1. (0001) surface of β-Si3N4 with NH2 and NH coverages of 6.0 and 6.0 nm⁻², N atom (in H7HfIN3Si; bonded to H, Si and Hf) of the adsorbed product of the step Hf-N-H* + SiH2I2 → Hf-N-SiH2I* + HI (earlier: HfCl4 binds at N-H and loses Cl as HCl, then NH3 replaces the grafted group's Cl with NH2, releasing HCl (three times)), θ = 0.67 nm⁻²: PBEsol ΔSCF on r2SCAN+rVV10 geometries (remark: its lab check passed, but had no case like this; the product may have lower forms) N 1s XPS binding energy referred to the vacuum level of the surface before adsorption and calibrated to a single measured peak 400.99 eV, XPS chemical shift of N 1s from the substrate component 0.44 eV
2. (101)-oriented α-cristobalite SiO2 with a single-silanol surface concentration of 4.9 × 10¹⁴ cm⁻², N atom (in C5H15N2Si; bonded to 2 C and Si; accepting an H bond from O) of the adsorbed product of the step O-H* + SiMe2(NMe2)2 → O-SiMe(NMe2)2* + CH4, θ = 0.61 nm⁻²: PBEsol ΔSCF on r2SCAN+rVV10 geometries (remark: its lab check passed, but had no case like this; the product may have lower forms) N 1s XPS binding energy referred to the vacuum level of the surface before adsorption and calibrated to a single measured peak 404.59 eV